Calculated properties

a-InGaZnO4, reaction Ga-O + H2O → Ga-OH + H-O of one molecule with one Ga-O bond, for cleavage of one typical Ga–O bond of length 1.84 Å, Ga center bound to 4 O, departing O bound to 2 Ga and 1 Zn, angles at O of 118° and 122° to the bond / r2SCAN+rVV10 (remark: a learned potential made the glass; other bonds change too; includes a lasting rearrangement of the glass) / ZPE correction to the energy of the reactant complex (relative to the isolated molecule and pristine glass): 0.12 eV